{"formula": "3C-SiC", "sg": "F-43m", "case": "B substituting for C, 1 in 27", "xc": "PBEsol", "a-axis lattice constant [Å]": 4.371, "average bond length at the dopant site (4 nearest neighbors) [Å]": 1.938, "ΔV/V (per-atom volumes) [%]": 0.833}
{"formula": "PbZnTe2", "sg": "P6_3mc", "case": "2D slab, 1L nanosheet", "xc": "HSE06", "remark": "doubtful", "valence band maximum below the vacuum level [eV]": 5.91}
{"formula": "Sb4S5Se", "sg": "Cm", "case": "2D slab, layer count 2", "xc": "HSE06@PBE", "remark": "doubtful", "electron affinity χ [eV]": 4.70}
{"formula": "WMoTe4", "sg": "Cm", "case": "2D slab, layer count 3", "xc": "r2SCAN+rVV10", "remark": "doubtful", "valence band maximum below the vacuum level [eV]": 4.98}
{"formula": "NiCoIrSi6", "sg": "Imm2", "xc": "PBEsol", "ΔH_f [eV/atom]": -0.54}
{"formula": "(11-20)-oriented CrPtTe2 surface", "sg": "P-3m1", "case": "6.2 Å slab", "xc": "PBEsol", "magnetic moment [μB per atom]": 0.83}
{"formula": "SrCaBr3Cl", "sg": "R3m", "xc": "PBE", "ΔH_f [eV/atom]": -2.22}
{"formula": "(001)-oriented Li9Al4 surface", "sg": "C2/m", "case": "5.2 Å slab", "xc": "PET-OMat-S (machine-learned potential)", "surface energy per unit area [J/m^2]": 0.52}